Calculated properties

r2SCAN meta-GGA gives a neutral zirconium self-interstitial in orthorhombic ZrRh8Sb2 [Immm, No. 71] (33 atoms per supercell) (remark: doubtful: the average over energy may be far from the value at the Fermi level itself, and can even change the other way) a density of states within about 0.4 eV of the Fermi level of 0.716 states/eV per atom.
r2SCAN meta-GGA predicts that rhombohedral Ta5V2C7 [R-3m, No. 166] has a density of states within about 0.4 eV of the Fermi level of 0.368 states/eV per atom.